Computed values

* Be2TaVC2 (P-6m2, No. 187), lattice fixed to that of Be2TaVB2: GGA-PBE density of states within about 0.2 eV of the Fermi level 0.477 states/eV per atom
* HfTi (Pm-3m, No. 221): PW91 density of states within about 0.2 eV of the Fermi level 2.144 states/eV per atom, mean Fermi velocity 3.048 10⁵ m/s
* CrRh3 (Pm-3m, No. 221): GGA-PBEsol density of states within about 0.2 eV of the Fermi level 0.903 states/eV per atom, mean Fermi velocity 4.848 10⁵ m/s, spin polarisation near the Fermi level 39.62 %, largest spin moment on one atom 1.620 μB
* C3Si5 (Pm, No. 6): GGA-PBE density of states within about 0.2 eV of the Fermi level 0.136 states/eV per atom
* VNbCN (P3m1, No. 156): GGA-PBEsol density of states within about 0.2 eV of the Fermi level 0.514 states/eV per atom, mean Fermi velocity 3.555 10⁵ m/s
* ScSbGe2Te2 (P4mm, No. 99), biaxially strained by -1% in the (001) plane: GGA-PBEsol (remark: doubtful) density of states within about 0.2 eV of the Fermi level 0.472 states/eV per atom
* CrPtS4 (P2/m, No. 10), biaxially strained by +1% in the (100) plane: rVV10 density of states within about 0.2 eV of the Fermi level 0.446 states/eV per atom, spin polarisation near the Fermi level 38.63 %, largest spin moment on one atom 2.387 μB, energy relative to the unstrained cell 1.708 meV/atom, mean in-plane stress, positive in tension 1.544 GPa
* VMoN2 (R-3m, No. 166): optB88-vdW (remark: doubtful) density of states within about 0.2 eV of the Fermi level 0.868 states/eV per atom, mean Fermi velocity 3.812 10⁵ m/s
* Hf2Zr2C3N (R-3m, No. 166), biaxially strained by +2.4% in the (0001) plane: DFT-LDA density of states within about 0.2 eV of the Fermi level 0.161 states/eV per atom
* Nb2CrSe4 (C2/m, No. 12), ε = +2% along [100], all other strain components zero: BLYP (remark: doubtful) density of states within about 0.2 eV of the Fermi level 1.068 states/eV per atom, energy relative to the unstrained cell 2.906 meV/atom, uniaxial stress, positive in tension 2.197 GPa
* Cu2ZnSnO4 (P4mm), at 4 GPa: revPBE+D3(BJ) density of states within about 0.2 eV of the Fermi level 0.270 states/eV per atom
* ZrGeSb (P4/nmm, No. 129), strained +4.5% in shear between [100] and [001]: GGA-PBE density of states within about 0.2 eV of the Fermi level 0.370 states/eV per atom, energy relative to the unstrained cell 9.701 meV/atom, shear stress 3.195 GPa